First-principles data

USiS (P4/nmm, #129) by hybrid DFT (HSE06) → ΔH_f -1.38 eV atom⁻¹